Simulation summary

Be3Zn3P4 [P-43m], (111) surface / r²SCAN / γ_surf 0.0 J/m2
Ag2HgGeTe4 [I-4], (213) face / r2SCAN+D4 (remark: may be polar) / γ_surf 0.4 J/m2
Li2CdGe [F-43m], (100) face / r2SCAN+D4 / γ_surf 0.8 J/m2
TiO2 (titanium(IV) oxide) [I-42d], (210) face / r²SCAN (remark: perhaps lowered by a distortion) / γ_surf 1.0 J/m2; vs lab value: TiO2 (rutile, P42/mnm): mean surface energy = 2.2 J/m² (surface enthalpy)
ScNi2Pd4 [Cmmm], (151) surface / r²SCAN / γ_surf 1.7 J/m2
Au2TaSbO6 [C2/m], (001) face / r²SCAN / γ_surf 0.8 J/m2
BaSe2S [Cmm2], (201) surface / r2SCAN+rVV10 / γ_surf 0.5 J/m2
CeMnFeB6 [Imm2], (121) face / r²SCAN / γ_surf 2.1 J/m2
NbAs2 (niobium diarsenide) [C2/m], (10-1) face / r²SCAN / γ_surf 1.1 J/m2
WRe [Fd-3m], (111) face / r²SCAN / γ_surf 3.4 J/m2
SiO2 [Cmc21], (010) surface / r2SCAN+rVV10 / γ_surf 1.6 J/m2; vs lab value: SiO2 (phase not stated): mean surface energy = 0.287 J/m² (surface free energy in vacuo)
NaSb [P21/c], (101) face / r2SCAN+rVV10 / γ_surf 0.3 J/m2